Simulation summary

| Crystal | Space group | System | Method | Remark | Result |
|---|---|---|---|---|---|
| AgBi$_{2}$Au | Cmmm, orthorhombic | with the lattice vectors of AgIn$_{2}$Au | r²SCAN | - | density of states within about 0.2 eV of the Fermi level 0.331 states/eV per atom; mean Fermi velocity 13.39 10⁵ m/s |
| BaRu$_{2}$Sb$_{2}$S | P4/mmm, tetragonal | - | PET-OMat-S (machine-learned potential) | - | elastic constant C11 160.1 GPa; elastic constant C12 70.00 GPa; elastic constant C13 42.17 GPa; elastic constant C33 74.71 GPa; elastic constant C44 13.96 GPa |
| 1T-CrTe2 | P-3m1 | on the lattice of RhTe2 | r²SCAN+rVV10 | - | density of states at the Fermi level 0.549 states/eV per atom; mean Fermi velocity 5.801 10⁵ m/s; spin polarisation near the Fermi level 6.43 %; largest spin moment on one atom 3.121 μB |
| HfTiS$_{4}$ | P2/m, monoclinic | under +1.5% shear between [010] and [001] | rev-vdW-DF2 | - | energy relative to the unstrained cell 0.889 meV/atom; shear stress 0.944 GPa |
| CrOsO$_{6}$ | P4/mbm, tetragonal | -0.5% equibiaxial strain in (001) | r²SCAN | - | strain normal to the (001) plane 0.047 % |
| KSc$_{2}$AgSe$_{4}$ | P2/m, monoclinic | - | PET-MAD-S 1.6 (machine-learned potential) | - | shear modulus (Hill average) 19.70 GPa; Young's modulus (Hill average) 51.96 GPa |
| MgZn3O4 | P3m1 | -1% biaxial strain in the (0001) plane | PET-OMAD-S (machine-learned potential) | - | energy relative to the unstrained cell 1.637 meV/atom; mean in-plane stress, positive in tension -2.212 GPa |
| LiMoS2 | R-3m | - | GGA-PBEsol | - | density of states within about 0.2 eV of the Fermi level 0.570 states/eV per atom; mean Fermi velocity 3.842 10⁵ m/s |
| InB5N3Sb3 | C2 | - | PBE+D3(BJ) | - | mean distance from the In site to its first shell of neighbours 2.253 Å |
| NaGaS$_{2}$ | I4/mcm, tetragonal | - | GGA-PBEsol | - | elastic constant C13 10.83 GPa; elastic constant C33 133.1 GPa; elastic constant C44 14.03 GPa; Poisson's ratio (Hill average) 0.283; longitudinal speed of sound in a polycrystal 4.286 km/s; transverse speed of sound in a polycrystal 2.357 km/s |
| MnRuPd$_{2}$ | Pmmm, orthorhombic | - | PET-OMat-S (machine-learned potential) | not the ground state; without LO-TO splitting | highest zone-center phonon 206 cm-1 |
| GaAlBi2 | P3m1 | - | GGA-PBEsol | without LO-TO splitting | highest zone-center phonon 283 cm-1 |
| Sc$_{3}$Al$_{2}$InN$_{6}$ | C2/m, monoclinic | - | GGA-PBEsol | without LO-TO splitting | highest zone-center phonon 634 cm-1 |
| BaNi$_{2}$PAs | P4mm, tetragonal | - | GGA-PBE | - | volume 19.5 Å³/atom |
| EuTiO$_{2}$S | P4/mmm, tetragonal | - | MACE-MPA-0 (machine-learned potential) | - | shear modulus (Hill average) 71.30 GPa; Young's modulus (Hill average) 182.1 GPa; elastic constant C11 276.1 GPa; elastic constant C12 135.6 GPa; elastic constant C13 54.02 GPa; elastic constant C33 215.4 GPa |
| CdZnGeO$_{4}$ | Pmma, orthorhombic | - | MACE-MPA-0+D3(BJ) (machine-learned potential) | - | formation energy -1.55 eV/atom |